DD-r2SCANH predicts that trigonal La3Y2LuO9 [P3m1] has a computed widest gap near the Fermi level of 4.492 eV and a computed gap between filled and empty levels of 4.492 eV. HSE06 predicts that the (110) facet of monoclinic EuTiO3Cl [C2/m] (10.7 Å slab) (remark: doubtful: it includes the strain energy of another functional's geometry) has a surface energy of 0.7 J/m2. TM gives Sn substituting for Ga in In2GaSb3 [C2/m] (1 in 4) (remark: doubtful: it includes the strain energy of another functional's geometry) a substitution energy of 0.1 eV. HSE06 gives the (001) surface of Cr2AgS4 [C2/m] (10.5 Å film) (remark: doubtful: it includes the strain energy of another functional's geometry) a surface energy of 1.6 J/m2. r2SCAN+rVV10 gives a neutral vanadium antisite on the La site in rhombohedral MgLa2VO6 [R-3] (pure-element reservoirs, 30-atom supercell) (remark: doubtful: it includes the strain energy of another functional's geometry) a formation energy of 5.2 eV. r2SCAN predicts that a neutral As-on-Ru antisite (next to 2 As and 4 P) in RuAsP [P2/m] (24-atom cell) has a mean outward shift of the defect site's first shell of neighbours of 0.124 Å and a largest shift of a host atom of 0.143 Å. LDA predicts that the (110) surface of CuSbS2 [C2/c] (14.7 Å film) (remark: doubtful: the gap is so narrow that the bands may be crossed or inverted) has a computed smallest direct gap of 0.290 eV. In experiments on bulk CuSbS2 (Pnma), the smallest direct gap is 1.6 eV (300 K, optical absorption). rev-vdW-DF2 predicts that the (11-20) facet of rhombohedral Ti3InS6 [R-3] (11.6 Å slab) has a work function of 5.3 eV.